{"formula": "In3 Sb1 Se2", "sg": "I4/mmm", "case": "neutral Se(Sb), supercell size: 30 atoms, reference: pure elements", "xc": "PET-OMAD-S (machine-learned potential)", "formation energy [eV]": -0.77}
{"formula": "K2VFCl4", "sg": "P4/mmm", "case": "neutral V vacancy, 32-atom cell, from the pure elements", "xc": "DFT-r2SCAN", "formation energy [eV]": 6.75}
{"formula": "Ir2AuZn3", "sg": "Cmmm", "case": "neutral Ir vacancy, 24-atom cell, from the pure elements", "xc": "r2SCAN+SOC", "remark": "doubtful: it includes the strain energy of another functional's geometry", "formation energy [eV]": 0.58}
{"formula": "Al3N2As", "sg": "P63mc", "case": "neutral H interstitial, 48-atom cell, from the pure elements", "xc": "DFT-PBEsol", "formation energy [eV]": 0.30}
{"formula": "Al2 In2 N3 P1", "sg": "Pm", "case": "neutral V(In) (next to 2 N and 2 P), -2.4% biaxial epitaxial strain on (001) (ordered-phase indexing), 32-atom simulation cell, elemental phases as reference", "xc": "optB88-vdW", "remark": "doubtful: it includes the strain energy of another functional's geometry", "formation energy [eV]": -2.41}
{"formula": "Cu4 In2 Mg1 Ti1", "sg": "P4/mmm", "case": "neutral V(Cu), supercell size: 32 atoms, reference: pure elements", "xc": "DFT-r2SCAN", "formation energy [eV]": 0.31}
{"formula": "ScGa5Al2N8", "sg": "Cm", "case": "neutral N vacancy (site 4 of 8), 32-atom cell, from the pure elements", "xc": "rev-vdW-DF2", "remark": "doubtful: it includes the strain energy of another functional's geometry", "formation energy [eV]": 4.57}
{"formula": "As5 Ga1 In7 Sb3", "sg": "R3m", "case": "neutral Ga(In) (site 1 of 7), supercell size: 48 atoms, reference: pure elements", "xc": "r2SCAN+D4", "remark": "doubtful: it includes the strain energy of another functional's geometry", "formation energy [eV]": 0.21}